Calculated properties

crystal  system  functional  remark  integrated IR absorption intensity per cell, polarised along the surface normal [km/mol]
(101) surface of α-cristobalite SiO2 with 4.9 Q³ silanols/nm²  band of the symmetric C-H stretch of CH3 bonded to Hf (one mode per cell) at the reacting site after the step O-H* + Hf(MeCp)2Me(OMe) → O-Hf(MeCp)Me(OMe)* + MeCpH, supercell cross-section 1.6 nm²  PBEsol  not checked against measurements; the product may have lower forms  0.0